Simulation summary

According to DFT (PBE), Pd$_{5}$Ga$_{3}$ (Pbam) has a shear modulus μ of 37 GPa and a tensile modulus of 101 GPa. At the PBE force theorem, mean field level, Mn$_{4}$Bi$_{3}$Sb (P$\bar{6}$m2) (transition: Curie) shows a Curie temperature T$_{C}$ in the mean-field approximation (force theorem) of 674 K. According to r2SCAN meta-GGA, A15 V$_{3}$Rh has a ρ of 7.94 g/cm³, a cohesive energy of 5.23 eV per atom and a total DOS at the Fermi energy of 0.50 per eV per atom. At the r2SCAN meta-GGA level, copper(II) selenate (P4/n) shows a volume of 14.8 Å³/atom. According to r2SCAN+rVV10, Rb5Fe2O3Br5 (R-3m) has an E$_{f}$ of -1.77 eV per atom. At the r2SCAN meta-GGA level, RbZr$_{2}$N$_{3}$ (I4/mmm) shows a position of the strongest Raman peak above 50 cm⁻¹ of 562 cm⁻¹, a differential Raman cross-section per unit volume of the most intense peak above 50 cm⁻¹ of 1486.6 10⁻⁹ per cm and steradian, a total Raman scattering efficiency above 50 cm⁻¹ (excluding LO modes) of 3517.8 10⁻⁹ per cm and steradian, a contribution of the strongest Raman mode to the total peak area above 50 cm⁻¹ (without longitudinal optical modes) of 42 % and a frequency of the highest optical mode at q = 0 neglecting LO–TO splitting of 752 cm⁻¹. According to r2SCAN meta-GGA, Hf$_{3}$Co$_{2}$RhSn$_{3}$ (P$\bar{6}$2m) has a net spin moment of 0.00 μB per atom. According to r2SCANh, Li$_{2}$BeO$_{2}$ (I$\bar{4}$2d) has a calculated smallest valence-to-conduction band separation at the same k-point of 7.41 eV, a ρ of 2.38 g/cm³ and an energy relative to the most stable decomposition products of -9 meV/atom.